DFT results

diamond cubic Si (Fd-3m), C on Si's site next to interstitial Co, charge 0, spin 1/2, about C2v symmetry, nucleus: Si with 4 Si at 2.33 to 2.40 Å and 1 Co at 2.34 Å, 2.34 Å from the atom with the most spin, mean of 2 alike by DD-PBE0 on HSE06 geometries (remark: the isotropic part lacks core polarization) -> isotropic ²⁹Si hyperfine coupling a -2.84 MHz, axial ²⁹Si hyperfine coupling b (A∥ = a + 2b) -4.74 MHz